DFT results

Task: estimate the r2SCAN result for antipolar orthorhombic (Pbca) Hf$_{0.5}$Zr$_{0.5}$O$_2$ doped with 12.5 cat.% Ga, charge-compensated by oxygen vacancies on 3.12% of the O sites (ε$_{xx}$ = ε$_{yy}$ = -2% referred to the polar phase's (001) plane, this phase's own lowest-energy orientation, one SQS realization, Hf$_{14}$Zr$_{14}$Ga$_4$O$_{62}$) (remark: not checked against measurements).
Answer: shortest pseudocubic lattice parameter 4.926 Å, intermediate axis length of the pseudocubic unit cell 5.166 Å and longest pseudocubic lattice parameter 5.207 Å

Q: What does LDA give for ZrO$_2$:Ca,Ta (6.25 and 12.5 cat%, respectively) in the monoclinic P21/c phase (zero stress, one Zr$_{26}$Ta$_4$Ca$_2$O$_{64}$ special quasirandom structure (SQS)) (remark: not checked against measurements)?
A: The shortest pseudocubic lattice parameter is 5.081 Å, the intermediate axis length of the pseudocubic unit cell is 5.174 Å and the longest pseudocubic lattice parameter is 5.227 Å.

Task: estimate the r2SCAN result for polar Pca2₁ Hf$_{0.5}$Zr$_{0.5}$O$_2$ containing Ba on 3.12% of cation sites together with compensating O-site vacancies on 1.56% of O sites (ε$_{xx}$ = ε$_{yy}$ = -1% referred to the polar phase's (111) plane, this phase's own lowest-energy orientation, one SQS realization, Zr$_{16}$Hf$_{15}$BaO$_{63}$) (remark: not checked against measurements).
Answer: shortest pseudocubic lattice parameter 5.038 Å, intermediate axis length of the pseudocubic unit cell 5.086 Å and longest pseudocubic lattice parameter 5.262 Å

Task: estimate the PBEsol result for monoclinic (P21/c) Hf0.5Zr0.5O2 with La on 3.12% of the cation sites and H on 1.56% of the anion sites (stress-free, one quasi-random Zr16Hf15LaO63H cell) (remark: not checked against measurements).
Answer: shortest pseudocubic lattice parameter 5.131 Å, intermediate axis length of the pseudocubic unit cell 5.205 Å and longest pseudocubic lattice parameter 5.293 Å

Task: estimate the PBEsol result for antipolar orthorhombic (Pbca) HfO2 with N on 1.56% of the anion sites and F on 1.56% of the anion sites (unstrained Hf$_{32}$O$_{62}$NF supercell) (remark: not checked against measurements).
Answer: shortest pseudocubic lattice parameter 4.996 Å, intermediate axis length of the pseudocubic unit cell 5.054 Å and longest pseudocubic lattice parameter 5.218 Å

Q: What does r2SCAN+rVV10 give for N-doped m-Hf$_{0.5}$Zr$_{0.5}$O$_2$ (P21/c), 3.12% of anion sites substituted, with 1.56% compensating O vacancies (ε$_{xx}$ = ε$_{yy}$ = +2% referred to the polar phase's (111) plane, this phase's own lowest-energy orientation, one SQS realization, Hf$_{16}$Zr$_{16}$O$_{61}$N$_2$) (remark: not checked against measurements)?
A: The shortest pseudocubic lattice parameter is 4.964 Å, the intermediate axis length of the pseudocubic unit cell is 5.124 Å and the longest pseudocubic lattice parameter is 5.322 Å.

Task: estimate the LDA result for antipolar orthorhombic (Pbca) Hf$_{0.5}$Zr$_{0.5}$O$_2$ doped with 12.5 cat.% Cr, charge-compensated by oxygen vacancies on 3.12% of the O sites (zero stress, one Hf$_{14}$Zr$_{14}$Cr$_4$O$_{62}$ special quasirandom structure (SQS)) (remark: not checked against measurements).
Answer: shortest pseudocubic lattice parameter 4.959 Å, intermediate axis length of the pseudocubic unit cell 4.980 Å and longest pseudocubic lattice parameter 5.138 Å

Task: estimate the PBEsol result for antipolar orthorhombic (Pbca) HfO2 with Y on 6.25% of the cation sites and Nb on 6.25% of the cation sites (clamped to the polar phase's (001) plane at -2% biaxial strain, in its own lowest orientation, one quasi-random Hf28Y2Nb2O64 cell) (remark: not checked against measurements).
Answer: shortest pseudocubic lattice parameter 4.929 Å, intermediate axis length of the pseudocubic unit cell 5.131 Å and longest pseudocubic lattice parameter 5.229 Å